Formula; Symmetry; Functional; Result
CaAgSn3; Cm; r2SCAN meta-GGA; "4d orbital population per Ag atom (occupied states) 9.8; barycentre of the filled part of the Ag 4d band referenced to the Fermi energy -5.48 eV; 5s orbital population per Sn atom (occupied states) 1.6; barycentre of the filled part of the Sn 5s band referenced to the Fermi energy -7.30 eV; 5p orbital population per Sn atom (occupied states) 2.9; barycentre of the filled part of the Sn 5p band referenced to the Fermi energy -3.02 eV"
CuAu2InO6; C2/c; r2SCAN+U+rVV10; "5p orbital population per In atom (occupied states) 0.7; band center ε_5p − E_VBM of occupied In states -3.83 eV; 2p orbital population per O atom (occupied states) 4.9; band center ε_2p − E_VBM of occupied O states -3.30 eV"
CuAuTe4; #13; r2SCAN+rVV10; "3d orbital population per Cu atom (occupied states) 9.7; barycentre of the filled part of the Cu 3d band referenced to the Fermi energy -2.70 eV; 5d orbital population per Au atom (occupied states) 9.5; barycentre of the filled part of the Au 5d band referenced to the Fermi energy -5.05 eV; 5s orbital population per Te atom (occupied states) 1.9; barycentre of the filled part of the Te 5s band referenced to the Fermi energy -11.64 eV"
Cu2ZnOsO6; #15; r2SCAN+U; "3d orbital population per Cu atom (occupied states) 9.5; band center ε_3d − E_VBM of occupied Cu states -1.95 eV; 3d orbital population per Zn atom (occupied states) 9.9; band center ε_3d − E_VBM of occupied Zn states -5.01 eV; 5d orbital population per Os atom (occupied states) 4.9; band center ε_5d − E_VBM of occupied Os states -6.02 eV"
Y4Ag2AuAl; #166; r2SCAN meta-GGA; "3p orbital population per Al atom (occupied states) 2.6; barycentre of the filled part of the Al 3p band referenced to the Fermi energy -1.83 eV"
Ta3Fe; Pm-3n; r2SCAN meta-GGA; "5d orbital population per Ta atom (occupied states) 4.1; barycentre of the filled part of the Ta 5d band referenced to the Fermi energy -2.11 eV; 3d orbital population per Fe atom (occupied states) 6.7; barycentre of the filled part of the Fe 3d band referenced to the Fermi energy -2.31 eV"
Rb3PaU3S8; #166; r2SCAN+rVV10; "4p orbital population per Rb atom (occupied states) 6.0; barycentre of the filled part of the Rb 4p band referenced to the Fermi energy -12.42 eV; 6d orbital population per Pa atom (occupied states) 2.4; 5f orbital population per Pa atom (occupied states) 1.8; barycentre of the filled part of the Pa 5f band referenced to the Fermi energy -1.46 eV; 6d orbital population per U atom (occupied states) 2.0"
hydrodresserite (BaAl2(CO3)2(OH)4·3H2O); -; r2SCAN+rVV10; "5p orbital population per Ba atom (occupied states) 6.0; band center ε_5p − E_VBM of occupied Ba states -9.87 eV; 3p orbital population per Al atom (occupied states) 0.7; band center ε_3p − E_VBM of occupied Al states -4.83 eV; 1s orbital population per H atom (occupied states) 0.4; band center ε_1s − E_VBM of occupied H states -6.33 eV"
Ba2Pt4CuGe3; #115; r2SCAN meta-GGA; "5p orbital population per Ba atom (occupied states) 6.0; barycentre of the filled part of the Ba 5p band referenced to the Fermi energy -13.14 eV; 5d orbital population per Pt atom (occupied states) 9.1; barycentre of the filled part of the Pt 5d band referenced to the Fermi energy -3.38 eV; 3d orbital population per Cu atom (occupied states) 9.8; barycentre of the filled part of the Cu 3d band referenced to the Fermi energy -2.40 eV"
MnPt2Au; #139; r2SCAN meta-GGA; "3d orbital population per Mn atom (occupied states) 5.4; barycentre of the filled part of the Mn 3d band referenced to the Fermi energy -2.99 eV; 5d orbital population per Pt atom (occupied states) 9.1; barycentre of the filled part of the Pt 5d band referenced to the Fermi energy -2.89 eV; 5d orbital population per Au atom (occupied states) 9.7; barycentre of the filled part of the Au 5d band referenced to the Fermi energy -4.58 eV"
BaNi6Ga12; #166; r2SCAN meta-GGA; "4p orbital population per Ga atom (occupied states) 2.2; barycentre of the filled part of the Ga 4p band referenced to the Fermi energy -4.16 eV"
PbIrCl6; #2; r2SCAN+rVV10; "6s orbital population per Pb atom (occupied states) 2.0; band center ε_6s − E_VBM of occupied Pb states -6.68 eV; 6p orbital population per Pb atom (occupied states) 1.2; 5d orbital population per Ir atom (occupied states) 7.1; band center ε_5d − E_VBM of occupied Ir states -3.19 eV; 3p orbital population per Cl atom (occupied states) 5.3"